We ran PBEsol on rescaled r2SCAN geometries on an interstitial phosphorus atom in hexagonal tantalum nitride [P-62m] (alternative low-energy site, P kicks out a host N atom and occupies its site, coordinated by 5 Ta and 3 N, 0.19 Å from the nearest ideal N position, with host N displaced off-lattice) (remark: not checked against measurements; the small cell strains the interstitial, raising its energy) and found that its energy above the r2SCAN most stable configuration, P neighboured by 5 N and 5 Ta with host N shifted from its lattice positions, ZPE not included is 0.17 eV.
We ran RPBE on rescaled r2SCAN geometries on an interstitial oxygen atom in cubic platinum dialuminide [Fm-3m] (secondary low-energy site, 3-fold Al coordination of O, distorted Pt sublattice, 1.15 Å off the nearest ideal Pt site) (remark: not checked against measurements; the lowest interstitial has a host atom off its site, which may take a high barrier to reach) and found that its relative energy above the r2SCAN lowest-energy site, where O has 3 Al nearest neighbors and host Pt atoms are relaxed off their lattice sites, no ZPE is 0.01 eV.